Calculated properties

| Crystal | Symmetry | System | Functional | Remark | Result |
|---|---|---|---|---|---|
| GaSc2Y2N5 | No. 139 | - | GGA-PBE | doubtful: the gap is so narrow that the bands may be inverted | hole eff. mass (directional harmonic avg.) 0.369 m_0 |
| Sn3HfO8 | No. 21 | - | GGA-PBEsol | doubtful | hole eff. mass (directional harmonic avg.) 3.058 m_0 |
| K2O6BrCl | No. 160 | uniaxial strain ε = +1.2% along [1-100] | GGA-PBEsol | - | hole eff. mass (directional harmonic avg.) 2.095 m_0; ΔE vs. the undeformed cell 0.243 meV atom⁻¹; axial stress under uniaxial loading (tensile positive) 0.359 GPa |
| BiSbSTe2 | No. 160 | +2.4% equibiaxial strain in (0001), other strain components zero | DFT-LDA | - | hole eff. mass (directional harmonic avg.) 0.307 m_0 |
| Bi2PbSe4 | - | freestanding sheet, +3% in-plane uniaxial strain perpendicular to the shortest lattice vector | WC | - | hole eff. mass (directional harmonic avg.) 0.784 m_0; ΔE vs. the undeformed cell 4.976 meV atom⁻¹; uniaxial stress (tension positive) 2.428 N/m |
| ordered HfS1.5Te0.5 | No. 46 | - | r²SCAN | doubtful: the gap is so narrow that the bands may be inverted | hole eff. mass (directional harmonic avg.) 0.359 m_0 |
| ordered W0.25Mo0.75Te2 | No. 44 | pressurized to 4.5 GPa | r²SCAN | - | hole eff. mass (directional harmonic avg.) 1.247 m_0 |
| ordered GaTe0.25Se0.75 | No. 10 | (001) in-plane biaxial strain of +1.5% | PBE+D3(BJ) | doubtful: the gap is so narrow that the bands may be inverted | hole eff. mass (directional harmonic avg.) 0.119 m_0 |
| K3Sb | P63/mmc | - | PBE+D3(BJ) | doubtful | hole eff. mass (directional harmonic avg.) 1.338 m_0 |
| ordered GaP0.5As0.5 | No. 156 | in the unit cell of Al2PAs | GLLB-SC | - | hole eff. mass (directional harmonic avg.) 0.197 m_0 |
| Ti3PbSr2O9 | No. 123 | pressurized to 4 GPa | TPSS | doubtful | hole eff. mass (directional harmonic avg.) 1.388 m_0 |
| ordered PbS0.5Se0.5 | No. 129 | - | WC | doubtful: the gap is so narrow that the bands may be inverted | hole eff. mass (directional harmonic avg.) 0.112 m_0 |